Simulation summary

formula	space group	method	calculated band gap [eV]
beta-Al2TiO5	Cmcm	HSE06+D3	4.85
monoclinic Cu2GeHgS3Se	Cm, #8	r²SCAN	0.23
ScNi2Ge	Fm-3m	r²SCAN	0.00
orthorhombic Bi2S2Te	Pnma, #62	HSE	1.05